Formula & Symmetry & Method & Theoretical band gap E$_g$ [eV] \\
\hline
GaBN$_2$ & P$\bar{4}$m2 & LDA & 3.06 \\
GaIn$_2$BN$_4$ & P3m1 & SCAN & 0.66 \\